compound  symmetry  system  theory  result
Ti2V2Co  I4/mmm  -  r2SCAN meta-GGA  r2SCAN saturation magnetization μ_0M_s 0.00 T
CNS2F5  No. 2  -  r²SCAN+rVV10  heat of formation -1.07 eV/atom
InSb3Se6  P21/m  -  r²SCAN+rVV10  theoretical density 5.75 g/cm^3; ΔE vs. competing phases 12 meV atom⁻¹; cohesive energy per atom 3.10 eV/atom
Mo3Ir  Pm-3n  (221) surface  DFT-LDA  γ_surf 3.37 J/m^2
CaVO2  R-3m  -  r²SCAN+DMFT on the frontier bands at 600 K, paramagnetic  frontier-band DMFT gap in the paramagnetic phase 3.77 eV; long-lived μ_loc (DMFT, frontier bands) 3 μ_B
Rb3Hg4Bi2  C2/m  -  DFT (PBEsol)  theoretical density 7.34 g/cm^3; ΔE vs. competing phases -10 meV atom⁻¹; D(EF) 0.10 per eV per atom
Mn5Co6Ge  No. 164  (0001) facet  r2SCAN meta-GGA  γ_surf 2.22 J/m^2
CrP2O6  No. 15  -  HSE06 hybrid DFT  heat of formation -2.21 eV/atom